Simulation summary

r2SCAN meta-GGA gives Tb₄FeGa₁₂ in Im-3m a shear modulus of 55.6 GPa, a Young's modulus of 137 GPa, a Poisson ratio of 0.23, a density of 8.11 g/cm³, a hydrostatic bulk modulus of 83.5 GPa and a universal anisotropy index of 0.00.